The reaction CH3S* + H2O → MeSH + OH* at a full inhibitor layer of methanethiol (bound by MeSH → CH3S* + ½ H2; 6.1 per nm²) on Cu(111) (clean surface) (1.48 nm² supercell, gas pressure 10 Pa) was studied in transition-state theory on r²SCAN+rVV10 (remark: this method missed its lab check on layers' densities and losses; a higher saddle may lie on the way; a lower path may exist), where its activation energy of the reaction from the adsorbed state, from the local Arrhenius slope at 250 °C equals 0.79 eV, its log10 of the frequency factor for reaction of the adsorbed molecule in s⁻¹ at 250 °C equals 10.0, its lg(k/s⁻¹) for the reaction starting from the adsorbed state, 250 °C equals 2.3, its common logarithm of the rate coefficient for the reverse process (per second) at 250 °C equals 12.6 and its log10 of the reaction probability per surface collision at 250 °C equals -9.8.
Within r²SCAN, interstitial W in amorphous Ta4N5 (relaxation started from the biggest holes in the network, averaged over sites) (remark: not checked against measurements; a learned potential made the glass; the glass settled further at some sites) is found to have a solution energy relative to bulk W of 1.43 eV.
Within r²SCAN, Zn on Ga's site at the As core of the 90° Shockley partial in GaAs (F-43m) (Burgers vector 1/6⟨112⟩, line along ⟨110⟩, glide plane (111), core structure: glide set, with the double-period reconstruction, one defect per 16.0 Å of line) (remark: this method missed its lab check in Si; includes the potential of a charged line, which depends on the cell) is found to have an E_b to the dislocation (E_b > 0 attractive), E_F − E_VBM = 0.2 eV of 0.54 eV and an E_b to the dislocation (E_b > 0 attractive), E_F − E_VBM = 0.82 eV of 0.54 eV.
The (100) APB in titanium aluminide (P4/mmm) (fault vector 1/2[011]) was studied in LDA on r²SCAN geometries (remark: the same calculation in r2SCAN missed its lab check), where its planar fault energy equals 325 mJ/m².
Within r²SCAN-D4/SMD//B3LYP-D4, the reaction of H3O⁺(aq) with the low-k SiOCH model cluster Si(OSiH3)3-CH3 that hydrolyzes the Si–C bond (with 3 extra water molecules treated explicitly, 1 mol L⁻¹ etchant, direct pathway involving no adduct) (remark: this method missed its lab check; probably too high, as the hydronium must stay beside the bond) is found to have a ΔG_RC relative to isolated reactants (T = 25 °C) of 37.3 kJ mol⁻¹, a Gibbs energy of the transition state relative to the separated reactants (Si-O forms, Si-C breaks and 3 H transfers, 25 °C) of 191.1 kJ/mol and a product-complex free energy at 25 °C, referenced to the free reactants of -45.0 kJ mol⁻¹.
Within LDA on r²SCAN+rVV10 geometries, wz-AlN with V_Al at the 180° DW on (11-20) (armchair inversion domain wall, charge state q = -3, areal defect density 1/(107 Å²), flat-wall motion) (remark: not checked against measurements) is found to have a ΔE‡ for motion of the undefected domain wall, same area of wall of 1.946 eV.
Within r²SCAN, an indium–oxygen divacancy in IGZO (P2/m) (Ga and Zn ordered in rows, charge -1, on the O site with 1 Zn at 1.98 Å and 3 In at 2.15 to 2.17 Å and the In site with 6 O at 2.15 to 2.21 Å, atom: In with 5 O at 2.08 to 2.23 Å, 2.4 Å from the defect) is found to have a ground-state q_Bader(In) of 1.87 e and a change in In Bader charge relative to the perfect crystal of -0.07 e.
Within ωB97M-V//r²SCAN+rVV10, aniline adsorbed on methylated a-SiO2 (SiOCH model) with 2.8 Si-CH3 and 1.4 OH per nm² (slab cell with a surface area of 1.45 nm²) (remark: not checked against measurements; one patch of a glass that a learned potential made; the slab may have a lower form) is found to have a ΔE_ads for the molecularly adsorbed state (negative = stable) of -0.98 eV.
Within RPBE//r²SCAN+rVV10, the etch step *Ni + *F → NiF(g) (the Ni is an adatom, and takes F from the terrace) on NiAl(110) surface carrying 1.1 F atoms per nm² on its terrace (A = 0.92 nm² per surface cell) (remark: not checked against measurements; the open-shell product is less sure) is found to have a product desorption energy of 3.05 eV and a negative of the adsorption energy of the gaseous product in its most stable adsorbed form found of 3.26 eV.
Within r²SCAN+rVV10//rev-vdW-DF2, a layer of adsorbed CO on Si-terminated C49 TiSi2(021) (lattice parameters a < c < b) (lateral cell area: 1.36 nm²) (remark: not checked against measurements) is found to have a coverage-averaged adsorption energy at 11.1/nm², per adsorbate, negative when stable of -0.90 eV and a coverage-averaged adsorption energy at 11.8/nm², per adsorbate, negative when stable of -0.84 eV.
A pair made of a germanium-on-silicon substitution and hydrogen in an interstitial position in beta-silicon nitride (P63/m) (charge +1, atom: Si with 4 N at 1.70 to 1.81 Å, 2.2 Å from the defect) was studied in r²SCAN ΔSCF (remark: such values missed their lab check; the frozen core may make Si's shifts 10 to 20% too large), where its binding-energy shift of the Si 2p photoemission peak from its position in the defect-free material equals 0.88 eV, its initial-state component of the silicon 2p XPS chemical shift, referenced to the defect-free host equals 0.89 eV and its final-state relaxation contribution to the Si 2p BE shift from the perfect-lattice value equals -0.01 eV.
Within PBE0-D3(BJ)//ωB97X-D3(BJ), the unimolecular decomposition of TaH2(g) to TaH(g) and H(g) (remark: not checked against measurements; a ground state's spin is unsure) is found to have a bond dissociation energy (BDE) at 0 K of 2.96 eV.
Within r²SCAN, a single N-for-O substitution in an amorphous oxide with cation composition In:Ga:Zn = 4:1:1 (O site, host d(O–In) = 2.12, 2.15, 2.17, 2.20 Å, E_F = E_CBM, μ = ½E(N2) and ½E(O2)) (remark: a learned potential made the glass; not checked against measurements, and a related check on crystals missed; a single hole may be bound too weakly; one site in one model) is found to have a charged-state formation energy (q = 0) of 4.94 eV.
SiGe (F-43m) with Sb on 3.12% of the Ge sites (7.3×10²⁰ cm⁻³) (ordered alloy, periodic array of neutral dopants, at the undoped r2SCAN lattice, no spin-orbit coupling) was studied in TASK on r²SCAN geometries (remark: not checked against measurements), where its L-valley energy relative to the conduction band minimum in the undoped host equals 0.541 eV and its doping-induced shift of the L valley relative to the conduction band edge equals 0.025 eV.
The reaction [C5H4N]* + Hf(NMe2)4 → NMe2* + [C5H4N]Hf(NMe2)3* (Hf(NMe2)4 = tetrakis(dimethylamido)hafnium) at a full inhibitor layer of pyridine (bound by pyridine → C5H4N* + ½ H2; 4.7 per nm²) on W(110) (clean surface) (1.48 nm² supercell, gas pressure 10 Pa) was studied in transition-state theory on optB88-vdW//r²SCAN+rVV10 (remark: not checked against measurements; from a constrained structure, not a true saddle; with estimated vibrations), where its lg(k/s⁻¹) for the reaction starting from the adsorbed state, 250 °C equals -37.1.
Within PBE0-D3(BJ)//ωB97X-D3(BJ), the reactant complex of the gas-phase abstraction NiCl2 + H → NiCl + HCl (doublet) (remark: not checked against measurements) is found to have an enthalpy relative to the separated reactants at 298 K of -135.2 kJ mol⁻¹.
Within r²SCAN, polar orthorhombic (Pca21) Hf0.5Zr0.5O2 with Ce on 6.25% of the cation sites ((111) film at 0% biaxial strain, one quasi-random Hf15Zr15Ce2O64 cell, single domain, axis 1 the long one and 3 along the polarization as counted from fluorite) (remark: not checked against measurements) is found to have an elastic constant C44 of 88 GPa, an elastic constant C55 of 82 GPa and an elastic constant C66 of 121 GPa.
Within rev-vdW-DF2, solid Ta(C5H15N2Si)2(C6F5N)Cl (C5H15N2Si has SMILES CN(C)[N-][Si](C)(C)C, C6F5N has SMILES [N-2]c1c(F)c(F)c(F)c(F)c1F) (crystalline molecular solid, P21/c symmetry, primitive-cell Z = 4) (remark: this method missed its lab check on differences between like compounds; this functional's sublimation energies depend on the pseudopotentials) is found to have a ΔE_sub (static, no vibrations) of 149.6 kJ mol⁻¹, a ΔH_subl at 298 K (est., static energy less 2RT) of 144.6 kJ mol⁻¹, a rigid-molecule static sublimation energy (in-crystal molecular geometry) of 156.3 kJ mol⁻¹ and a ΔE_relax (isolated molecule, crystal geometry → optimized geometry) of -6.8 kJ mol⁻¹.
the gas-phase reaction Sn(dmamp)2 + HF → SnF(dmamp) + Hdmamp (dmamp: 1-dimethylamino-2-methyl-2-propoxo) was studied in transition-state theory on ωB97M(2)//PBE0-D3(BJ) (remark: not checked against measurements; the saddle lies below the separated products; the reactants first form a complex; the barrier from the reactants' complex may be much higher), where its log10 of the pseudo-first-order rate constant in s⁻¹ at 100 Pa of co-reactant and 200 °C equals 5.0, its log10 of the pseudo-first-order rate constant in s⁻¹ at 100 Pa of co-reactant and 300 °C equals 4.5 and its log10 of the pseudo-first-order rate constant in s⁻¹ at 100 Pa of co-reactant and 400 °C equals 4.2.
Within ωB97M(2)//PBE0-D3(BJ), the gas-phase reaction Hf(NMe2)3(NEtMe) → Hf(NHMe)(NMe2)3 + C2H4 (remark: not checked against measurements) is found to have an enthalpy change of the reaction at 298 K of 90.5 kJ mol⁻¹.
a polar o-phase (Pca21) ZrO2 (001) film with 6 layers of metal ions and vacuum on both sides (polar axis c, with 1 × (O²⁻ added on the positive face and O²⁻ taken off on the negative face) per 27 Å² cell, faces named by its polarization as cut) was studied in r²SCAN+rVV10 (remark: not checked against measurements; the film left that phase as it relaxed, and what it became depends on the search), where its avg. bond length (cation layer no. 1 from the +P surface) equals 2.066 Å, its avg. bond length (cation layer no. 2 from the +P surface) equals 2.141 Å, its avg. bond length (cation layer no. 3 from the +P surface) equals 2.141 Å, its avg. bond length (cation layer no. 4 from the +P surface) equals 2.138 Å, its avg. bond length (cation layer no. 5 from the +P surface) equals 2.131 Å and its avg. bond length (cation layer no. 6 from the +P surface) equals 2.067 Å.
an isolated pair of neutral He and Hg atoms (lowest electronic state found, classical scattering by the repulsive part of the potential, by centre-of-mass energy) was studied in scalar-relativistic LDA (remark: not checked against measurements), where its diffusion cross-section Q⁽¹⁾ at E = 100 eV equals 1.84 Å², its diffusion cross-section Q⁽¹⁾ at E = 300 eV equals 0.957 Å², its diffusion cross-section Q⁽¹⁾ at E = 1000 eV equals 0.415 Å² and its diffusion cross-section Q⁽¹⁾ at E = 3000 eV equals 0.166 Å².
adsorbed AlCl3 on bare Pd(111) (adsorbed without dissociation, 0.95/nm²) was studied in r²SCAN+rVV10 (remark: this method missed its lab check), where its E(adsorbate/surface) − E(surface) − ½E(Al2Cl6) equals -1.63 eV.
A copper-on-gallium substitution in cubic gallium phosphide (most stable configuration of each charge state) was studied in r²SCAN (remark: not checked against measurements), where its principal value of the isotropic elastic dipole tensor, P, for q = -2 and E_F = E_VBM (positive = expansive) equals -3.1 eV.